Task: estimate the MACE-MPA-0+D3(BJ) (machine-learned potential) result for the (010) surface of ordered In0.5Ga0.5N [Pmc2_1] (17.5 Å thick layer).
Answer: surface energy 1.68 J/m2

Q: What does r2SCAN meta-GGA give for the (11-20) surface of ordered Cd0.5Zn0.5O [P3m1] (8.4 Å thick layer) (remark: doubtful: it includes the strain energy of another functional's geometry)?
A: The surface energy is 0.84 J/m2.